Simulation summary

compound, symmetry, theory, remark, ΔH_f [eV per atom]
Cu₂Bi₂O₂SSe, #99, PBEsol+D3(BJ), -, -0.80
Rb₂ZrClI₄Br, #107, HSE06, -, -1.63
Ti₃TaC, #221, GGA-PBEsol, -, -0.27
MgSc₂Au, #123, HSE06, -, -0.47
Cs₃KBeBi₂, #160, HSE06, -, -0.34
LiCdPTe₄, #82, WC, -, -0.17
Zn₄GaGe, #47, SG4, -, 0.07
Sc2Si, Cmcm, LDA, doubtful: it includes the strain energy of another functional's geometry, -0.62